First-principles data

At the PBE level, Al<sub>2</sub>InNiBe<sub>2</sub> [Pm] (under 12 GPa pressure) shows a density of states N(E) averaged over approximately E<sub>F</sub> ± 0.4 eV of 0.322 states/eV per atom.